Simulation summary

wurtzite GaN [No. 186], complex formed by substitutional Mn on the Ga site and the N self-interstitial, charge state -1, S = 2, approximately Cs symmetry
functional: HSE06
net spin on all the Ga atoms: 0.08 electrons
net spin on all the Mn atoms: 3.96 electrons
net spin on all the N atoms: -0.04 electrons

gas-phase ion-pair formation e⁻ + NbF4(OiPr) → NbF4⁻ + OiPr⁺ (rearranged) + e⁻
functional: PBE0-D3(BJ)//ωB97X-D3(BJ)
remark: not checked against measurements
thermochemical threshold energy at 0 K: 8.18 eV

amorphous In-Ga-Zn oxide (In:Ga:Zn = 1:3:2), hydroxyl's O at interstitial H (charge +1)
functional: LAK with a full core hole on r2SCAN geometries
remark: such values missed their lab check; a learned potential made the glass; some sites include a lasting rearrangement of the glass
shift of the centroid of the O K-edge absorption (relative to the same atom without the defect, mean over the 3 sites where it's bonded to 1 In and 1 Zn): 0.65 eV
shift of the centroid of the O K-edge absorption (relative to the same atom without the defect, mean over the 5 sites where it's bonded to 1 In and 2 Zn): 0.91 eV

TiSi2 [Cmcm], Cl trapped at a vacancy of Si, the lowest of the inequivalent Si sites, Cl next to 4 Ti and 8 Si
functional: PBEsol on rescaled r2SCAN geometries
remark: not checked against measurements; includes the vacancy's move to another kind of site
binding energy of interstitial Cl to the vacancy (positive if they attract, without zero-point energy): 4.47 eV
binding energy of interstitial Cl to the vacancy (positive if they attract, with zero-point energy from r2SCAN): 4.51 eV